Task: estimate the hybrid DFT (HSE06) result for ZnCuPtSr (space group R3m, rhombohedral).
Answer: C13 21.30 GPa, C33 86.99 GPa, C44 14.29 GPa, Hill-averaged Poisson ratio 0.312, longitudinal sound velocity vl (polycrystalline) 3.472 km/s and polycrystalline transverse sound velocity 1.815 km/s

Q: What does DFT (LDA) give for GeBi2Sb2Te7 (space group P-3m1)?
A: The C13 is 30.26 GPa, the C33 is 58.97 GPa, the C44 is 40.64 GPa and the Hill-averaged Poisson ratio is 0.228.

Q: What does DFT-PBEsol give for Zn2BeMgSe4 (space group I-42m, tetragonal)?
A: The C13 is 51.36 GPa, the C33 is 79.65 GPa, the C44 is 38.33 GPa, the Hill-averaged Poisson ratio is 0.308, the longitudinal sound velocity vl (polycrystalline) is 4.680 km/s and the polycrystalline transverse sound velocity is 2.465 km/s.

Task: estimate the DFT-PBEsol result for TlAuSc2 (space group P4/mmm, tetragonal).
Answer: C13 79.50 GPa, C33 104.8 GPa, C44 46.92 GPa, Hill-averaged Poisson ratio 0.343, longitudinal sound velocity vl (polycrystalline) 3.635 km/s and polycrystalline transverse sound velocity 1.777 km/s

Task: estimate the DFT-PBEsol result for TlLiKP (space group R3m, rhombohedral).
Answer: C13 10.44 GPa, C33 34.89 GPa, C44 9.07 GPa, Hill-averaged Poisson ratio 0.268, longitudinal sound velocity vl (polycrystalline) 2.999 km/s and polycrystalline transverse sound velocity 1.688 km/s

Task: estimate the DFT-PBEsol result for ordered Ba0.5Sr0.5S0.5Te0.5 (space group R3m, rhombohedral).
Answer: C13 29.47 GPa, C33 63.58 GPa, C44 32.58 GPa, Hill-averaged Poisson ratio 0.257, longitudinal sound velocity vl (polycrystalline) 3.887 km/s and polycrystalline transverse sound velocity 2.224 km/s

Task: estimate the DFT-PBEsol result for RuVHf2 (space group P4/mmm, tetragonal) (on the lattice of Hf2TaRu).
Answer: C13 84.71 GPa, C33 175.2 GPa, C44 68.58 GPa, Hill-averaged Poisson ratio 0.281, longitudinal sound velocity vl (polycrystalline) 4.296 km/s and polycrystalline transverse sound velocity 2.372 km/s

Q: What does DFT (r2SCAN) give for BiTaO4 (space group I41/amd)?
A: The C13 is 89.01 GPa, the C33 is 237.9 GPa, the C44 is 27.07 GPa, the Hill-averaged Poisson ratio is 0.372, the longitudinal sound velocity vl (polycrystalline) is 4.693 km/s and the polycrystalline transverse sound velocity is 2.119 km/s.

Task: estimate the hybrid DFT (HSE06) result for Sr2AsBr (space group R-3m, rhombohedral) (on the lattice of Sr2AsCl).
Answer: C13 24.83 GPa, C33 46.79 GPa, C44 23.14 GPa, Hill-averaged Poisson ratio 0.255, longitudinal sound velocity vl (polycrystalline) 3.877 km/s and polycrystalline transverse sound velocity 2.223 km/s

Task: estimate the DFT-PBEsol result for Fe3PdNi12 (space group P4/mmm).
Answer: C13 180.9 GPa, C33 307.6 GPa, C44 142.6 GPa, maximum local spin moment 2.875 μ_B, Hill-averaged Poisson ratio 0.299 and longitudinal sound velocity vl (polycrystalline) 6.204 km/s

Task: estimate the DFT (r2SCAN) result for PdCo2Fe4Mn (space group I4/mmm, tetragonal).
Answer: C13 132.3 GPa, C33 220.4 GPa, C44 99.29 GPa, maximum local spin moment 3.241 μ_B, M_orb for the most magnetic atomic species 0.047 μ_B and Hill-averaged Poisson ratio 0.299

Task: estimate the hybrid DFT (HSE06) result for IrCu (space group I41/amd).
Answer: C13 219.1 GPa, C33 363.3 GPa, C44 133.5 GPa, Hill-averaged Poisson ratio 0.345, longitudinal sound velocity vl (polycrystalline) 4.742 km/s and polycrystalline transverse sound velocity 2.307 km/s

Task: estimate the DFT (r2SCAN) result for Ir4MnGe6 (space group I-42m, tetragonal) (remark: not the ground state).
Answer: C13 109.4 GPa, C33 287.9 GPa, C44 80.42 GPa, maximum local spin moment 4.545 μ_B, Hill-averaged Poisson ratio 0.305 and longitudinal sound velocity vl (polycrystalline) 4.941 km/s

Q: What does hybrid DFT (HSE06) give for Li2SiSO6 (space group R3, rhombohedral)?
A: The C13 is 8.08 GPa, the C33 is 137.4 GPa, the C44 is 23.24 GPa and the Hill-averaged Poisson ratio is 0.255.

Q: What does DFT-PBEsol give for GaLiPdBa (space group R3m, rhombohedral)?
A: The C13 is 21.39 GPa, the C33 is 53.98 GPa, the C44 is 7.48 GPa, the Hill-averaged Poisson ratio is 0.354, the longitudinal sound velocity vl (polycrystalline) is 3.300 km/s and the polycrystalline transverse sound velocity is 1.568 km/s.

Q: What does DFT (r2SCAN) give for NbPt2Ni (space group I4/mmm) (on the lattice of HfPt2Ni)?
A: The C13 is 166.9 GPa, the C33 is 330.2 GPa, the C44 is 114.7 GPa, the maximum local spin moment is 0.000 μ_B, the Hill-averaged Poisson ratio is 0.300 and the longitudinal sound velocity vl (polycrystalline) is 4.811 km/s.